Calculated properties

With r²SCAN+D3(BJ), we obtain for sulfur-site iodine (site 2 of 3) in ordered Ga0.625Al0.375Se0.625S0.375 in P3m1 (11.1% I substitution) an a of 3.699 Å, a c-axis lattice parameter of 32.05 Å, a doped-site bond distance d_avg, averaged over the 3 nearest neighbours of 2.797 Å and a ΔV_atom/V_atom of 1.350 %.
Calculations on the (110) surface of NiRuY2 in P4/mmm (11.9 Å thick layer) with DFT-LDA yield a calculated energy gap of 0.00 eV.
With DFT (PBEsol), we obtain for Sr2Au3Zn4Sn in P-4m2 an electronic DOS in a window of about ±0.4 eV centered on the Fermi energy of 0.431 states/eV per atom.
With DFT-LDA, we obtain for Sn2NbZrSe8 in Pm an electronic DOS in a window of about ±0.4 eV centered on the Fermi energy of 0.309 states/eV per atom.
With sX-LDA, we obtain for the (010) surface of ZnHgBeTe3 in Imm2 (4.3 Å thick layer) an electron affinity of 3.45 eV.
With r²SCAN-L, we obtain for copper-site chlorine in rhombohedral CuLaO3 (sublattice concentration 1/8) (remark: doubtful: it includes the strain energy of another functional's geometry) an energy of substitution of 5.00 eV.
Calculations on neutral rubidium on the silver site in CrAgRb2Cl6 in Fm-3m (cell size N_atoms = 40) with DFT (PBEsol) yield a net spin magnetic moment per cell of 12 μ_B and a maximum local spin moment of 2.768 μ_B.
Calculations on the (010) surface of KGeF2Cl in P21/m (5.9 Å thick layer) with HSE06 hybrid DFT yield a calculated Eg^dir of 5.160 eV.